B₄SbAs₃ (P-43m, No. 215) by AM05 → enthalpy of formation 0.12 eV/atom
ordered In₀.₇₅Ga₀.₂₅Sb₀.₂₅P₀.₇₅ (R3m, No. 160) by PET-MAD-S 1.6 (machine-learned potential) → enthalpy of formation -0.30 eV/atom
Ge₄InBiSb₂Te₁₀ (Pm, No. 6) by MACE-MPA-0 (machine-learned potential) → enthalpy of formation -0.13 eV/atom
Al₂Ni₉Ge (P-3m1, No. 164) by PBEsol → enthalpy of formation -0.40 eV/atom
Al₂FeB₆ (R-3m, No. 166) by SevenNet-0 (machine-learned potential) → enthalpy of formation -0.16 eV/atom
MoSiC2 (P63mc) by PET-OMAD-S (machine-learned potential) → enthalpy of formation 0.28 eV/atom
ScZr₂N₃ (Immm, No. 71) by PET-OMat-S (machine-learned potential) → enthalpy of formation -1.90 eV/atom
InScCdO₄ (R3m, No. 160) by SevenNet-l3i5 (machine-learned potential) → enthalpy of formation -2.06 eV/atom
TaTiGe₂Si₂ (C2, No. 5) by PBEsol → enthalpy of formation -0.50 eV/atom
CuCdHfSnO6 (R3) by r2SCAN+rVV10 (remark: doubtful: it includes the strain energy of another functional's geometry) → enthalpy of formation -2.08 eV/atom
Bi2InSb3Te9 (Cm) by PBE+D3(BJ) → enthalpy of formation -0.18 eV/atom
In₂Ni₃Sb₂ (C2/m, No. 12) by PBE → enthalpy of formation -0.19 eV/atom
Cd2HfSnO6 (Cm) by PW91 (remark: doubtful: it includes the strain energy of another functional's geometry) → enthalpy of formation -1.96 eV/atom
CoAuAgGa (P4mm) by PBEsol → enthalpy of formation -0.02 eV/atom
GeSb₂Se₂Te₂ (R3m, No. 160) by rSCAN (remark: doubtful: it includes the strain energy of another functional's geometry) → enthalpy of formation -0.12 eV/atom
Sc₃Y₂N₅ (I4/mmm, No. 139) by PBE (remark: doubtful: it includes the strain energy of another functional's geometry) → enthalpy of formation -1.78 eV/atom